Simulation summary

Mn5Co6Si (001) (Immm), 11.9 Å thick film by HSE06 hybrid DFT (remark: doubtful: it includes the strain energy of another functional's geometry) -> surface energy 1.98 J/m2
Mg4Sn3 (110) (Immm), 7.9 Å thick film by SevenNet-0 (machine-learned potential) -> surface energy 0.33 J/m2
InHBr (010) (C2/m), 13.1 Å thick film by optB88-vdW (remark: doubtful: it includes the strain energy of another functional's geometry) -> surface energy 0.19 J/m2
BaSr8Ca4 (I4/m), (100) surface, 22.1 Å film by SOGGA (remark: doubtful: it includes the strain energy of another functional's geometry) -> surface energy 0.48 J/m2
ZrNiSi2 (001) (Cmcm), 7.6 Å thick film by HSE06 hybrid DFT (remark: doubtful: it includes the strain energy of another functional's geometry) -> surface energy 1.61 J/m2
ScZrSnC (P-6m2), (11-20) surface, 5.0 Å film by PET-OMAD-S (machine-learned potential) -> surface energy 1.84 J/m2
Pd5Ni (110) (P4/mmm), 5.8 Å thick film by BEEF-vdW (remark: doubtful: it includes the strain energy of another functional's geometry) -> surface energy 1.53 J/m2
Al4AsSb3 (11-20) (P3m1), 10.6 Å thick film by LAK (remark: doubtful: it includes the strain energy of another functional's geometry) -> surface energy 0.58 J/m2
PdNiIn3 (P-3m1), (11-20) surface, 6.7 Å film by GGA-PBEsol -> surface energy 1.03 J/m2
Zr4NiGe (100) (I422), 9.7 Å thick film by GGA-PBEsol -> surface energy 2.22 J/m2
Sr2PdIn2 (010) (C2/m), 8.8 Å thick film by GGA-PBEsol -> surface energy 0.75 J/m2
WSi3C4 (010) (Cm), 7.7 Å thick film by r2SCAN meta-GGA -> surface energy 2.17 J/m2
W2Fe3P (10-10) (P6_3/mmc), 12.3 Å thick film by r2SCAN meta-GGA -> surface energy 2.89 J/m2
Ir5Rh4 (001) (I4/mmm), 5.7 Å thick film by HSE06 hybrid DFT (remark: doubtful: it includes the strain energy of another functional's geometry) -> surface energy 3.09 J/m2
La4YSn3 (I4/mcm), (100) surface, 12.4 Å film by GGA-PBEsol -> surface energy 1.03 J/m2
ScNbRuRh (110) (F-43m), 6.7 Å thick film by DFT-LDA (remark: doubtful: it includes the strain energy of another functional's geometry) -> surface energy 2.26 J/m2
MgY2Ga2 (100) (P4/mbm), 14.6 Å thick film by GGA-PBEsol -> surface energy 1.44 J/m2
AmCl3 (0001) (P6_3/m), 4.1 Å thick film by r2SCAN meta-GGA (remark: doubtful: it includes the strain energy of another functional's geometry) -> surface energy 0.04 J/m2
NaLuSe2 (11-20) (R-3m), 4.0 Å thick film by GGA-PBEsol -> surface energy 0.60 J/m2
Ti3Pd4In2 (P-3m1), (0001) surface, 8.5 Å film by SevenNet-l3i5 (machine-learned potential) -> surface energy 1.34 J/m2
MgHfZn2 (110) (Fm-3m), 4.6 Å thick film by r2SCAN+SOC -> surface energy 1.22 J/m2
WMoGe2Si2 (110) (P4/mmm), 9.2 Å thick film by r2SCAN meta-GGA -> surface energy 2.08 J/m2
Pt2AgTe3 (0001) (P-3m1), 5.2 Å thick film by HSE06 hybrid DFT (remark: doubtful: it includes the strain energy of another functional's geometry) -> surface energy 0.13 J/m2
Sc4Ru3Ga (10-10) (R-3m), 3.9 Å thick film by HSE06 hybrid DFT (remark: doubtful: it includes the strain energy of another functional's geometry) -> surface energy 1.84 J/m2
Cd2HgSSe2 (Cmc21), (010) surface, 11.0 Å film by sX-LDA (remark: doubtful: it includes the strain energy of another functional's geometry) -> surface energy 0.36 J/m2
Na3Bi (P-3c1), (0001) surface, 14.4 Å film by HSE12s+SOC (remark: doubtful: it includes the strain energy of another functional's geometry) -> surface energy 0.25 J/m2
Sr4RhAg (C2/c), (110) surface, 14.3 Å film by HSE06 hybrid DFT (remark: doubtful: it includes the strain energy of another functional's geometry) -> surface energy 0.41 J/m2
YScSe2 (10-10) (P-3m1), 9.9 Å thick film by GGA-PBEsol -> surface energy 0.85 J/m2
LiNbOsSn (110) (F-43m), 13.4 Å thick film by r2SCAN+D3(BJ)-ATM+SOC (remark: doubtful: it includes the strain energy of another functional's geometry) -> surface energy 2.31 J/m2
Mg5La2Y (110) (I4/mmm), 10.3 Å thick film by GGA-PBEsol -> surface energy 0.88 J/m2
AuSbTe (110) (C2/c), 4.2 Å thick film by r2SCAN+rVV10+SOC (remark: doubtful: it includes the strain energy of another functional's geometry) -> surface energy 0.28 J/m2
Ca2ZrSnS6 (P21/c), (010) surface, 3.5 Å film by GGA-PBEsol -> surface energy 0.75 J/m2